V_Si near the nitrided SiO₂/4H-SiC interface on the polar faces, 1.3 Å into the 4H-SiC from interface 2, the C face, (000-1), of 4H-SiC against nitrided SiO2, at a site bonded to 2 C + 2 N by HISS (remark: one site in one model; shallow levels aren't counted; the defect moves or rebonds away from this site; includes a wider rearrangement of the stack) => lowest-formation-energy charge state with the Fermi level at the valence band edge of 4H-SiC 2 e, stable charge state at the CBM of 4H-SiC -3 e